Computed values

When the As primary knock-on atom (PKA) in ordered In0.5Ga0.5As (CuAu-ordered zinc blende, struck atom bonded to 2 Ga and 2 In, 144-atom supercell at 0 K, kick about 3° off [1-11] and 5° off the nearest bond, aimed 0.2 Å wide of the Ga atom 2.5 Å ahead, single trajectory following a 9.95 eV recoil) is calculated with r²SCAN molecular dynamics, the closest approach between any gallium atom and any indium atom in the cell is 2.63 angstrom and the In–In distance of closest approach in the simulation cell is 3.47 angstrom.